Computed values

According to PET-OMat-S (machine-learned potential), Cu1 Hf1 Pd1 Si2 in I-4m2, #119 has a formation energy of -0.58 eV/atom. According to PET-OMat-S (machine-learned potential), Ga5 Hf1 Sc2 in I4mm, #107 has a formation energy of -0.50 eV/atom. At the r2SCAN level, ordered NiSn$_{1.25}$Ge$_{0.75}$ in P-43m, #215 (uniaxial [001] strain of +0.8%) shows an elastic strain energy of 0.458 meV atom⁻¹ and an applied uniaxial stress (σ > 0 for tension) of 1.018 GPa. According to PET-OMAD-S (machine-learned potential), O8 Pb1 Si1 Sn2 in Cmm2, #35 has a volume of 11.4 Å³/atom. According to PBEsol+DMFT, Ge2 Mo1 Si2 Ti1 in F222, #22 has a maximum long-time d-shell magnetic moment in the paramagnetic phase of 0.098 Bohr magnetons, a largest instantaneous d-electron local moment of 1.724 Bohr magnetons and a quasi-particle mass in units of the bare band mass of 1.100. At the rVV10 level, Mo1 S2 Te2 Zr1 in P3m1, #156 shows a density of states within about 0.2 eV of the Fermi energy of 0.444 states/eV per atom. At the SCAN0 level, Be3 Cd1 Te4 in P-43m, #215 (lattice parameters set to Be$_3$ZnTe$_4$ values) shows a computed lowest direct band-gap energy E$_{dir}$ of 3.331 eV. At the r2SCAN level, ordered MgS$_{0.5}$Te$_{0.5}$ in P3m1, #156 shows a volume of 27.9 Å³/atom. According to SCAN, Cd1 Cl6 Rh1 Tl1 in P312, #149 has a computed lowest direct band-gap energy E$_{dir}$ of 2.350 eV. At the r2SCAN level, ordered Mg$_{0.5}$Cd$_{0.5}$S in P-4m2, #115 ((001) biaxial strain, ε = -2.4%) shows a computed lowest direct band-gap energy E$_{dir}$ of 2.624 eV. According to rVV10, Br6 Ca1 Pb2 in R-3m, #166 has a CBM effective mass of 0.40 m_e. At the r2SCAN+D3(BJ)-ATM level, ordered Hg$_{0.25}$Zn$_{0.75}$Se$_{0.25}$Te$_{0.75}$ in Pmm2, #25 (shear strain of +1.12% between the [100] and [010] directions) shows an elastic strain energy of 0.155 meV atom⁻¹ and a τ of 0.158 GPa. According to SevenNet-0 (machine-learned potential), La1 O4 Rb2 Y1 in P2/m, #10 has a volume of 18.8 Å³/atom. At the r2SCAN level, Pb3 Si2 Sn3 in P3m1, #156 shows a volume of 33.3 Å³/atom. According to r2SCAN, Ag1 Cu1 Zr1 in I4mm, #107 has a D$_{calc}$ of 8.514 g cm⁻³, a mean nearest-neighbour distance of 2.756 Å, a lattice parameter along the a axis of 3.398 Å, a cell parameter along the c axis of 8.871 Å and a ⟨d$_{NN}$⟩ (Cu site, 10-fold coordination) of 2.832 Å. According to r2SCAN, ordered CdSnP$_{1.5}$Sb$_{0.5}$ in C2, #5 has a hole eff. mass (directional harmonic avg.) of 0.107 m_e and a highest Γ-point phonon frequency of the simulation cell of 327.9 cm-1. According to rVV10, La2S2BrI in Pmm2 (remark: doubtful: it relaxed to a cell whose proportions differ from the given one's by over 8%) has a computed energy gap of 2.60 eV. According to HSEsol, Au1 Sc2 Si2 Zn1 in P-6m2, #187 (lattice parameters set to La$_2$AuZnSi$_2$ values) has a computed energy gap of 0.00 eV. At the HSE06 level, ordered AgInSe$_{0.5}$S$_{0.5}$Te in C2, #5 shows a volume of 30.2 Å³/atom. According to LDA (VWN), Ga1 Li1 Ni1 Sr1 in R3m, #160 has a computed energy gap of 0.00 eV. According to PBEsol, Al8 Co1 Ti2 in P4/mmm, #123 (lattice parameters set to Zr$_2$CoAl$_8$ values) has a density of states within about 0.4 eV of the Fermi energy of 0.509 states/eV per atom. According to LDA, Au1 Hf1 Li2 in F-43m, #216 has a frequency of the lowest Γ-point optical mode (negative values denote imaginary frequencies) of 130.2 cm-1. According to MACE-MPA-0 (machine-learned potential), Au1 Si1 in Immm, #71 (lattice parameters set to CuSi values) (remark: without LO-TO splitting) has a highest phonon wavenumber at q = 0 (without LO–TO splitting) of 598 cm-1. According to r2SCAN, Cl2 F2 K1 V1 in P4/mmm, #123 has a volume of 20.3 Å³/atom.